With r2SCAN+rVV10 with HSE06 band edges, we obtain for gallium arsenide (110) [F-43m] with a strontium cyanamide (01-12) [R-3m] overlayer a hole barrier from SrCN2 into GaAs of -2.67 eV and an electron barrier from GaAs into SrCN2 of 0.431 eV.

With r2SCAN+rVV10 with HSE06 band edges, we obtain for gallium phosphate (10-12) [P3121] with a cadmium oxide (100) [Fm-3m] overlayer a hole barrier from CdO into GaPO4 of 1.45 eV and an electron barrier from GaPO4 into CdO of -4.38 eV.

Calculations on alumina (0001) [R-3c] with an yttrium orthosilicate (11-1) [C2/c] overlayer with r2SCAN+rVV10 with HSE06 band edges yield a hole barrier from Y2SiO5 into Al2O3 of 0.0190 eV and an electron barrier from Al2O3 into Y2SiO5 of -1.62 eV.

With r2SCAN+rVV10 with HSE06 band edges, we obtain for P-3m1 Ge2Sb2Te5(0001) on P41212 MgAs4(100) a hole barrier from Ge2Sb2Te5 into MgAs4 of 0.258 eV and an electron barrier from MgAs4 into Ge2Sb2Te5 of -0.812 eV.

Calculations on R-3 MgPdF6(01-12) on R-3c Al2O3(01-12) with r2SCAN+rVV10 with HSE06 band edges yield a hole barrier from MgPdF6 into Al2O3 of -0.868 eV and an electron barrier from Al2O3 into MgPdF6 of -4.83 eV.

With r2SCAN+rVV10 with HSE06 band edges, we obtain for silicon (110) [Fd-3m] with a zinc silicon arsenide (110) [I-42d] overlayer a hole barrier from ZnSiAs2 into Si of -0.0880 eV and an electron barrier from Si into ZnSiAs2 of 0.490 eV.

Calculations on F-43m GaAs(110) on Pnma SnS(100) with r2SCAN+rVV10 with HSE06 band edges yield a hole barrier from GaAs into SnS of 0.514 eV and an electron barrier from SnS into GaAs of 0.591 eV.

Calculations on zirconia (001) [P42/nmc] with a hafnium oxide (100) [Pca21] overlayer with r2SCAN+rVV10 with HSE06 band edges yield a hole barrier from HfO2 into ZrO2 of 0.246 eV and an electron barrier from ZrO2 into HfO2 of 0.594 eV.